First-principles data

Co on Ti's site in rutile TiO2 (space group P42/mnm) (charge +1, spin 1, about C1 symmetry, nucleus: Ti with 6 O at 1.82 to 2.17 Å, 2.17 Å from the atom with the most spin) was studied in PBEsol on HSE06 geometries (remark: not checked against measurements; this charge is never the stable one; the sign means little, as η is near 1), where its quadrupole coupling eQVzz/h of ⁴⁷Ti equals 23.6 MHz. A Mo-on-Ga substitution in monoclinic Ga2O3 (charge +2, spin 1/2, on the Ga site with 6 O at a mean 2.00 Å, about Cs symmetry) was studied in DD-PBE0 on HSE06 geometries, where its net spin on all the Ga atoms equals 0.04 electrons, its net spin on all the Mo atoms equals 0.82 electrons and its net spin on all the O atoms equals 0.14 electrons.